{"compound": "AlTi2O5", "space_group": "Cmcm", "system": "(100) surface, ending in AlTi2O5 over AlTi2O5", "method": "DFT-r2SCAN", "outward displacement of the outermost Ti atoms relative to the slab centre [angstrom]": -0.06, "outward displacement of the outermost Al atoms relative to the slab centre [angstrom]": -0.21}
{"compound": "Al₃RhLa₂", "space_group": "No. 194", "system": "(10-11) surface plane, a half layer of Rh termination above 2 Al", "method": "DFT-r2SCAN", "outward displacement of the outermost Rh atoms relative to the slab centre [angstrom]": -0.51}
{"compound": "Ta₂Zn₃O₈", "space_group": "No. 15", "system": "(001) surface plane, a half layer of Zn termination above O, O, Ta, 2 O, Zn, 2 O, Ta, O, O, 2 Zn and O", "method": "DFT-r2SCAN", "outward displacement of the outermost Zn atoms relative to the slab centre [angstrom]": -0.82}
{"compound": "InScBa₂S₅", "space_group": "No. 36", "system": "(100) surface plane, InScBa2S5 termination above InScBa2S5", "method": "r2SCAN+rVV10", "outward displacement of the outermost Ba atoms relative to the slab centre [angstrom]": -0.06, "outward displacement of the outermost Sc atoms relative to the slab centre [angstrom]": -0.66, "outward displacement of the outermost In atoms relative to the slab centre [angstrom]": -0.28}
{"compound": "ZnLi₂SiO₄", "space_group": "No. 31", "system": "(110) surface plane, Zn termination above O", "method": "DFT-r2SCAN", "outward displacement of the outermost Zn atoms relative to the slab centre [angstrom]": -0.33}
{"compound": "Cu₂O", "space_group": "No. 63", "system": "(021) surface plane, a half layer of Cu termination above Cu and O", "method": "DFT-r2SCAN", "outward displacement of the outermost Cu atoms relative to the slab centre [angstrom]": -2.88}
{"compound": "AlFe₂Ge", "space_group": "No. 123", "system": "(001) surface plane, a half layer of Fe termination above AlGe", "method": "DFT-r2SCAN", "outward displacement of the outermost Fe atoms relative to the slab centre [angstrom]": -0.31}
{"compound": "hexagonal PuH₃", "space_group": "No. 194", "system": "(0001) surface plane, H termination above PuH", "method": "DFT-r2SCAN", "outward displacement of the outermost H atoms relative to the slab centre [angstrom]": -0.02}
{"compound": "BaZnSbF", "space_group": "P4/nmm", "system": "(102) surface, ending in ZnF over Sb", "method": "DFT-r2SCAN", "outward displacement of the outermost Zn atoms relative to the slab centre [angstrom]": -0.41, "outward displacement of the outermost F atoms relative to the slab centre [angstrom]": -0.13}
{"compound": "9R Cu", "system": "(10-11) surface plane, Cu termination above Cu and Cu", "method": "DFT-r2SCAN", "outward displacement of the outermost Cu atoms relative to the slab centre [angstrom]": -0.12}
{"compound": "Mg₂Th", "space_group": "No. 227", "system": "(110) surface plane, a half layer of Mg termination above ThMg", "method": "DFT-r2SCAN", "outward displacement of the outermost Mg atoms relative to the slab centre [angstrom]": -0.05}
{"compound": "Ca₃Si₈P₁₄", "space_group": "No. 14", "system": "(100) surface plane, P termination above P, P and 2 Si", "method": "DFT-r2SCAN", "outward displacement of the outermost P atoms relative to the slab centre [angstrom]": -0.01}